Simulation summary

Crystal, Case, Functional, Remark, ΔEB(O 1s) with respect to the pristine-film O average [eV]
amorphous InGaZnO4 of low density (4.75 g/cm³), "O atom (neighbours Ga at 1.91 Å (which has 4 O), In at 2.14 Å (5 O), Zn at 2.20 Å (3 O), In at 2.21 Å (4 O); 2.54 Å from the defect) at an O vacancy holding one H (charge +1; as H on metal; the missing O was bonded to 1 In, 1 Ga and 2 Zn; nearest metals Zn at 1.7 Å, Zn at 1.9 Å, Ga at 2.2 Å, In at 2.5 Å and Zn at 3.1 Å)", LAK ΔSCF on r²SCAN geometries, "not checked against measurements; a learned potential made the glass; without the cell's charged background, about 0.2 eV higher per unit of positive charge", 0.83